formula & space group & case & method & remark & result \\
\hline
SnWTe4 & P-6m2 & Sb substituting for Te (next to 3 W), 6.25% Sb & rev-vdW-DF2 & - & electronic density of states near the Fermi level (within about 0.4 eV) 0.509 states/eV per atom \\
AlGa$_{2}$P$_{2}$As & Imm2, no. 44 & neutral vacancy on the Ga sublattice (V$_{Ga}$) (next to 4 P), calculated in a cell of 30 atoms & DFT-PBEsol & - & average outward breathing displacement of the defect's nearest neighbours -0.160 angstrom; max. displacement of host atoms 0.174 angstrom \\
(10-10)-oriented wurtzite SnC surface & P6$_{3}$mc, no. 186 & film thickness: 15.4 Å, termination: H & PBE+D3 & - & CBM depth below vacuum 2.92 eV \\
CdMgSTe & P3m1 & (11-20) surface, 4.3 Å film & DFT-PBEsol & - & calculated electronic band gap 2.66 eV \\
Ba2Hf7O16 & R-3 & neutral O vacancy (site 1 of 4), 25-atom cell, from the pure elements & DFT-PBEsol & doubtful & E$_{f}$ 6.65 eV \\
(1 1 0)-oriented HfSnO$_{4}$ surface & I4$_{1}$md, no. 109 & 4.8 Å thick film & DFT-PBE & - & surface energy 1.15 J m-2 \\
CuCrS2 & R3m & (11-20) surface, 6.9 Å film & DFT-PBEsol & - & electron work function 4.83 eV \\
(0 0 1)-oriented PtHfSi surface & Pnma, no. 62 & 11.3 Å thick film & DFT-PBE & - & average nearest-neighbor distance ⟨d$_{NN}$⟩ 2.562 angstrom; z$_{max}$ − z$_{min}$ of the slab's atomic positions 9.932 angstrom; shortest nearest-neighbor distance 2.446 angstrom \\
(0 1 0)-oriented ordered Ge$_{0.5}$Si$_{0.5}$O$_{2}$ surface & Cmmm, no. 65 & 9.2 Å thick film & DFT-PBEsol & - & surface energy 1.24 J m-2 \\
ZrTi3O8 & C222 & neutral Ti vacancy (site 2 of 2), 36-atom cell & DFT-PBEsol & - & total spin magnetic moment of the cell 4.001 μ_B; largest single-site spin moment (m$_{max}$) 0.772 μ_B \\
(1 0 0)-oriented HgCd$_{2}$Te$_{3}$ surface & I-4m2, no. 119 & 9.4 Å thick film & DFT-PBE & - & surface energy 0.16 J m-2 \\
GaInNAs & P3m1, no. 156 & neutral vacancy on the As sublattice (V$_{As}$), calculated in a cell of 36 atoms & DFT-PBEsol & - & average outward breathing displacement of the defect's nearest neighbours -0.176 angstrom; max. displacement of host atoms 0.368 angstrom \\
ordered Mg$_{0.25}$Zn$_{0.75}$S$_{0.5}$Se$_{0.5}$ & Amm2, no. 38 & - & DFT-PBEsol & - & unit cell dimension a 3.926 angstrom; length of lattice vector b 7.910 angstrom; unit-cell parameter c 11.13 angstrom \\
Li4H3ZnN3 & Imm2 & C substituting for N (site 1 of 2), 8.33% C & HSE03 & - & calculated width of the largest electronic gap close to E$_{F}$ 1.536 eV; calculated HOMO-LUMO gap 1.078 eV; total spin magnetic moment of the cell 1 μ_B; largest single-site spin moment (m$_{max}$) 0.371 μ_B \\
(1 0 0)-oriented LaSi$_{2}$TaO$_{8}$ surface & I-4m2, no. 119 & 3.4 Å thick film & PW91 & - & CBM depth below vacuum 4.90 eV \\
ordered AlAs$_{0.75}$P$_{0.25}$ & P-43m, no. 215 & - & DFT-r2SCAN & - & volume 22.3 Å³ per atom \\
MoHf$_{2}$SiC$_{4}$ & P3m1, no. 156 & B atom occupying a C lattice site (B$_{C}$) (next to 1 Hf and 3 Mo), site fraction 1/16 & DFT-PBEsol & - & substitutional energy 0.70 eV \\
(1 0 0)-oriented ordered Mg$_{0.5}$Zn$_{0.5}$F$_{2}$ surface & Cmmm, no. 65 & 6.7 Å thick film & DFT-PBE & - & average nearest-neighbor distance ⟨d$_{NN}$⟩ 1.979 angstrom; z$_{max}$ − z$_{min}$ of the slab's atomic positions 6.182 angstrom; shortest nearest-neighbor distance 1.907 angstrom \\
(0 1 0)-oriented Sn$_{2}$CuAu surface & Imm2, no. 44 & 15.7 Å thick film & DFT-PBEsol & - & electronic density of states near the Fermi level (within about 0.2 eV) 0.493 states/eV per atom \\
Co$_{4}$Fe & I4/mmm, no. 139 & - & EAM (force field) & without LO-TO splitting & maximum zone-center phonon frequency (no LO-TO splitting) 293 cm^-1 \\
CaCd2Zn5O8 & P3m1 & - & DFT-PBEsol & - & unit cell dimension a 3.359 angstrom; unit-cell parameter c 21.95 angstrom \\
(1 0 0)-oriented RuLaSi$_{3}$ surface & I4mm, no. 107 & 6.4 Å thick film & DFT-PBE & - & average nearest-neighbor distance ⟨d$_{NN}$⟩ 2.538 angstrom; z$_{max}$ − z$_{min}$ of the slab's atomic positions 4.240 angstrom; shortest nearest-neighbor distance 2.335 angstrom \\
ordered BaHf$_{0.5}$Zr$_{0.5}$S$_{3}$ & P2$_{1}$/c, no. 14 & - & DFT-PBEsol & - & harmonic average of the effective mass of holes over crystal directions 0.337 m_e; mixing energy relative to BaZrS$_{3}$ and BaHfS$_{3}$ in the Pnma structure -0.406 meV/atom \\
W3Ge2Si4 & Fmm2 & (100) surface, 9.2 Å film & DFT-PBE & - & calculated electronic band gap 0.00 eV \\